1. ordered Sn0.25Si0.25Ge0.5 (No. 1), point defect Ge_Si^0 (site 3 of 3), 24-atom supercell, elemental reference states: LAK (remark: doubtful: it includes the strain energy of another functional's geometry) ΔE_f -0.08 eV
2. Li2Mg3As2S (No. 123), point defect V_Mg^0 (6-fold site), 32-atom supercell, elemental reference states: GGA-PBE (remark: doubtful) ΔE_f 2.47 eV
3. AlInO3 (No. 161), point defect V_Al^0, 40-atom supercell, elemental reference states: MACE-MPA-0+D3(BJ) (machine-learned potential) ΔE_f 10.90 eV
4. NaBiS2 (sodium bismuth sulfide) (No. 166), point defect S_Bi^0, 28-atom supercell, elemental reference states: r²SCAN (remark: doubtful: it includes the strain energy of another functional's geometry) ΔE_f 2.86 eV
5. ordered GaSe0.75S0.25 (No. 156), point defect V_S^0, 32-atom supercell, elemental reference states: r2SCAN+D3(BJ) (remark: doubtful: it includes the strain energy of another functional's geometry) ΔE_f 3.75 eV
6. W2MoSi6 (C222), neutral Si vacancy (next to 3 Mo, 5 Si and 2 W), 36-atom cell, from the pure elements: SevenNet-0 (machine-learned potential) ΔE_f 0.53 eV
7. Sr3P4 (P1), neutral P vacancy (8-fold site), 28-atom cell, P-rich: GGA-PBEsol ΔE_f 1.79 eV
8. wulfenite (PbMoO4) (I41/a), neutral Mo interstitial, 24-atom cell, from the pure elements: GGA-PBE (remark: doubtful: it includes the strain energy of another functional's geometry) ΔE_f 2.50 eV
9. GeSi2C3 (Cm), neutral Si vacancy (site 1 of 4), 36-atom cell, from the pure elements: GGA-PBEsol ΔE_f 1.56 eV
10. Mo3S4Se2, neutral S vacancy (site 2 of 4) in a sheet, 27-atom cell, from the pure elements: LDA (remark: doubtful: it includes the strain energy of another functional's geometry) ΔE_f 3.26 eV
11. Ti3AlN4 (No. 156), point defect V_N^0 (site 3 of 4), 32-atom supercell, elemental reference states: r²SCAN ΔE_f 4.69 eV
12. wurtzite zinc sulfide (No. 186), point defect V_Zn^0, Zn-rich limit, 36-atom supercell: PBE+D4 (remark: doubtful: it includes the strain energy of another functional's geometry) ΔE_f 4.12 eV
13. ZrNb3C2N2 (No. 156), point defect H_i^0, 32-atom supercell, elemental reference states: AM05 (remark: doubtful: it includes the strain energy of another functional's geometry) ΔE_f 0.79 eV
14. WSSe, point defect V_Se^0 in a sheet, 36-atom supercell, elemental reference states: GGA-PBE (remark: doubtful: it includes the strain energy of another functional's geometry) ΔE_f 2.39 eV
15. 1T-platinum diselenide (No. 164), point defect Se_i^0, Pt-rich chemical potentials, 27 atoms per supercell, biaxial ε_∥ = +1.6% in (0001): PET-MAD-S 1.6 (machine-learned potential) (remark: doubtful: it includes the strain energy of another functional's geometry) ΔE_f 4.15 eV
16. 2H delafossite copper indium oxide, point defect V_Cu^0, 32-atom supercell, elemental reference states: SevenNet-0 (machine-learned potential) ΔE_f 1.01 eV
17. ZrSeTe (No. 156), point defect V_Zr^0, 27-atom supercell, elemental reference states: SevenNet-l3i5 (machine-learned potential) (remark: doubtful: it includes the strain energy of another functional's geometry) ΔE_f 4.38 eV
18. GeSi3 (R-3m), neutral Si-on-Ge antisite, 32-atom cell, Si-rich: LDA ΔE_f 2.82 eV
19. ordered MgIn0.5Al1.5O4 (No. 166), point defect V_Al^0, 28-atom supercell, elemental reference states: GGA-PBEsol ΔE_f 11.74 eV
20. Pt3S2Se4 (No. 156), point defect V_S^0 (site 2 of 2), 36-atom supercell, elemental reference states: PBE+D3(BJ) ΔE_f 2.11 eV
21. Cd2HgZnS4 (P3m1), neutral Zn vacancy, 32-atom cell, from the pure elements: GGA-PBEsol ΔE_f 3.66 eV
22. Rb2Bi3 (No. 69), point defect V_Bi^0 (6-fold site), Bi-rich limit, 30-atom supercell: LDA (remark: doubtful: it includes the strain energy of another functional's geometry) ΔE_f 1.02 eV
23. ordered Cd0.75Zn0.25S (No. 215), point defect V_Cd^0, 32-atom supercell, elemental reference states: PET-OMat-S (machine-learned potential) ΔE_f 3.91 eV
24. CaZn2AsSb (No. 156), point defect V_Zn^0 (4-fold site), 30-atom supercell, elemental reference states: WC (remark: doubtful: it includes the strain energy of another functional's geometry) ΔE_f 0.70 eV
25. ordered Sn0.5Si0.5C (No. 156), point defect V_C^0 (site 1 of 6), 36-atom supercell, elemental reference states: PET-OMat-S (machine-learned potential) ΔE_f 2.46 eV
26. matlockite PbFCl, point defect H_i^0, 24-atom supercell, elemental reference states: SevenNet-l3i5 (machine-learned potential) ΔE_f 1.27 eV
27. ordered YTa0.5Nb0.5O4 (No. 5), point defect V_Nb^0, 48-atom supercell, elemental reference states: GGA-PBEsol ΔE_f 17.07 eV
28. Mg5ZnCdSe7 (No. 44), point defect Cd_i^0, 28-atom supercell, elemental reference states: PET-MAD-S 1.6 (machine-learned potential) ΔE_f 2.05 eV
29. Ta2W2CN (No. 10), point defect V_N^0, 24-atom supercell, elemental reference states: GGA-PBEsol ΔE_f 2.23 eV
30. beta-LiPb, point defect V_Pb^0, Pb-rich limit, 32-atom supercell: PBE+D3 (remark: doubtful) ΔE_f 0.87 eV
31. ordered Mg0.5Zn0.5O (No. 115), point defect V_Zn^0, 32-atom supercell, elemental reference states: revPBE (remark: doubtful: it includes the strain energy of another functional's geometry) ΔE_f 6.06 eV
32. TiHfCN (No. 160), point defect V_Hf^0, 28-atom supercell, elemental reference states: GGA-PBE ΔE_f 5.20 eV